First-principles data

## RhPtAg in P2/m, 1 + 1 superlattice
DFT (r2SCAN) results
ΘD (elastic): 295.2 K

## VPd2 in Immm, No. 71
DFT-PBEsol results
ΘD (elastic): 410.8 K

## ordered Sr0.5Ca0.5AgAs0.5P0.5 in P3m1, No. 156, 1 + 1 superlattice
PET-OMAD-S (machine-learned potential) results
ΘD (elastic): 288.7 K

## ZrVPt4Ga2 in P-3m1, No. 164, 2 + 2 superlattice
DFT-PBEsol results
ΘD (elastic): 264.9 K

## CoNi4Ir7 in Cmmm, No. 65
MACE-MPA-0 (machine-learned potential) results
ΘD (elastic): 399.4 K

## AlSiSb in P3m1, No. 156
PET-MAD-S 1.6 (machine-learned potential) results
ΘD (elastic): 337.1 K

## Ta5Mn in Cmmm, No. 65
SevenNet-l3i5 (machine-learned potential) results
ΘD (elastic): 191.7 K

## ordered In0.5Ga0.5P in P3m1, No. 156, 2 + 2 superlattice
hybrid DFT (HSE06) results
ΘD (elastic): 362.1 K

## TiIr2 in C2/m, No. 12
DFT-PBEsol results
ΘD (elastic): 423.2 K

## PdAu2Se in Cmcm, No. 63
PET-OMAD-S (machine-learned potential) results
ΘD (elastic): 123.6 K

## BaCaAg in Cmcm, No. 63
MACE-MPA-0 (machine-learned potential) results
ΘD (elastic): 151.8 K

## Sr3CaCuAgSb2 in Pmm2, No. 25, 1 + 1 superlattice
MACE-MPA-0 (machine-learned potential) results
ΘD (elastic): 194.9 K

## Ta6FeRu in Amm2, No. 38, 1 + 1 superlattice
PET-OMat-S (machine-learned potential) results
ΘD (elastic): 269.4 K

## ordered SnMo0.5W0.5O4 in Imm2, No. 44, 1 + 1 superlattice
CHGNet 0.3.0 (machine-learned potential) results
ΘD (elastic): 367.0 K

## K6OSeS in P-3m1, No. 164, 2 + 2 superlattice
DFT-PBEsol results
ΘD (elastic): 250.7 K

## Ti2NbMo3 in C2/m
PET-MAD-S 1.6 (machine-learned potential) results
ΘD (elastic): 347.6 K